DFT results

Compound & Case & Functional & Remark & Result \\
\hline
Si2H6 adsorbed on a free monolayer of MoS2 & coverage 0.72 per nm², intact & RPBE-D3//r²SCAN+rVV10 & not checked against measurements & adsorption energy (negative if bound) -0.35 eV \\
a-Al$_2$O$_3$ with OH coverage of 7.2 nm⁻² & O atom (in CH3O3S; bonded to S, and to Al of the surface) of reacted MeSO3H (split into CH3O3S (on Al) and H (on O)), 0.90 nm⁻² coverage & PBEsol ΔSCF on r²SCAN+rVV10 geometries & its lab check passed, but had no case like this; one small patch, and a learned potential made the glass; the surface is metastable, as it has a lower form; other products may be lower & core-level O 1s binding energy (from the vacuum level of the adsorbate-free surface, calibrated to one measured line) 537.74 eV; core-level O 1s binding-energy shift (relative to the substrate's own line) 1.70 eV \\